According to r2SCAN, SrH2 (Fm-3m, #225) (temperature: 300) has a κph ∥ c (300 K, BTE, r2SCAN) of 17.06 W/(m K).